1. TiGeSi (No. 43), (010) surface, 10.8 Å thick: DFT (PBEsol) surface energy 1.95 J/m²
2. θ-TaN (No. 187), (11-20) surface, 13.2 Å thick: PET-OMat-S (machine-learned potential) surface energy 2.56 J/m²
3. HfTaNbC₃ (No. 44), (010) surface, 6.7 Å thick: DFT (PBE) (remark: doubtful: it includes the strain energy of another functional's geometry) surface energy 1.61 J/m²
4. BaCdPF (No. 129), (100) surface, 6.4 Å thick: DFT (PBEsol) surface energy 0.75 J/m²